First-principles data

[PBE0-D3(BJ)//ωB97X-D3(BJ)] the gas-phase dissociative ionization e⁻ + ZnH(NEtMe) → Zn(NEtMe)⁺ + H + 2 e⁻ (remark: not checked against measurements): thermochemical threshold energy at 0 K = 10.40 eV
[r2SCAN meta-GGA] cubic Ge (#227), Lomer dislocation, Burgers vector 1/2⟨110⟩, line along ⟨110⟩, glide plane (001), core structure: 5/7 ring, dipole array with cores 20 Å apart (remark: not checked against measurements; the cell has little or no gap, so it may not be converged; the crystal between the cell's cores is strongly sheared): line energy (core and elastic parts) = 0.974 eV/Å
[TASK on r2SCAN geometries] ZnO (hexagonal, P63mc) with 6.25% Sc occupancy on the Zn site (2.6×10²¹ cm⁻³), periodic dopants in the neutral charge state, lattice vectors of the r2SCAN-relaxed undoped host, spin-orbit effects omitted (remark: the same calculation in HSE06 missed its lab check): calculated change in the band gap on doping (between the host-like band edges) = -0.047 eV
[CCSD(T)//ωB97X-D3(BJ)] gaseous ZnEt2, name: diethylzinc (DEZ): vertical ionization energy = 8.71 eV
[optB88-vdW//rev-vdW-DF2] the reaction CHNH2* → CNH2* + H* on Ru(10-11) (remark: not checked against measurements): reaction energy (each species adsorbed separately) = -0.53 eV
[ωB97X-D3(BJ)] gaseous Mg(vinyl)2⁺, doublet, cation of: divinylmagnesium: shortest Mg-C distance (center to ligand) = 2.026 Å, longest Mg-C distance (center to ligand) = 2.265 Å, C-Mg-C angle = 176 degrees
[TASK on r2SCAN geometries] heavily zirconium-doped β-Ga₂O₃ (C2/m) with dopants occupying 4.17% of the gallium sites (1.6×10²¹ atoms/cm³), neutral dopants periodically arranged on Cs sites with 6-fold oxygen coordination, undoped lattice constants from r2SCAN, SOC omitted (remark: the same calculation in HSE06 missed its lab check): optical effective mass along a (undoped host with as many electrons in rigid bands) = 0.517 m_e, optical effective mass along b (undoped host with as many electrons in rigid bands) = 0.482 m_e, optical effective mass normal to a and b (undoped host with as many electrons in rigid bands) = 0.480 m_e
[B3LYP-D4/C-PCM with no outer waters] [Au(NO₃)(H₂O)] in water, linear, singlet, ligand bound by 1 O; ligand, in any protonation state: nitrate: bond length from Au to the ligand's O = 2.046 Å, bond length from Au to water = 2.078 Å